Calculated properties

Ba3Ti2O6(O2) (Cm); r²SCAN+U+rVV10; ΔH_f -3.10 eV atom⁻¹
ZnSbO3F (P-1); r²SCAN+rVV10; ΔH_f -1.88 eV atom⁻¹
Ti4MoCo3 (P4/mmm); r²SCAN; ΔH_f -0.30 eV atom⁻¹
Cs2Pt3In4Sb (R-3m); r²SCAN+rVV10; ΔH_f -0.33 eV atom⁻¹
Cu14In6Ga7IrO28 (P-3); r²SCANh; ΔH_f -1.35 eV atom⁻¹
Cs2Ti9Pb5Bi6 (Fmmm); r²SCAN+rVV10; ΔH_f -0.29 eV atom⁻¹
Mo4PdInN2 (P2/m); r²SCAN; ΔH_f -0.31 eV atom⁻¹
Ti4GaGe3Sb3Te (P-4m2); r²SCAN; ΔH_f -0.47 eV atom⁻¹